Task: estimate the LAK on r²SCAN geometries result for a Zn atom (bonded to 5 O; 3.66 Å from the defect) at an O vacancy (charge +2; the missing O was bonded to 2 In and 1 Zn; nearest metals In at 2.2 Å, In at 2.4 Å, Zn at 2.6 Å, Zn at 3.7 Å and Zn at 3.7 Å) in low-density non-crystalline InGaZnO4 (mass density 5.53 g/cm³) (remark: such values missed their lab check; a learned potential made the glass; the sign means little, as η is near 1).
Answer: C_Q(⁶⁷Zn) 11.6 MHz